## InGaZnO4 (amorphous), O atom (bonded to 1 In, 1 Ga and 2 Zn; 3.56 Å from the defect) at an O vacancy holding one H (charge -1; as H on metal; the missing O was bonded to 3 In; nearest metals In at 1.9 Å, In at 2.0 Å, In at 2.2 Å, Zn at 3.0 Å and In at 3.1 Å)
r²SCAN results
remark: not checked against measurements; a learned potential made the glass; it may ionize in a larger cell; metals trap two of the electrons, and in HSE06 such forms are almost never as stable as charge +1; without the cell's charged background, about 0.2 eV higher per unit of positive charge; with the core hole its sign may differ
O 1s binding energy shift in the initial-state approximation, relative to the O mean in the pristine film: 0.45 eV
defect-induced initial-state shift in the O 1s binding energy of the same atom: -0.45 eV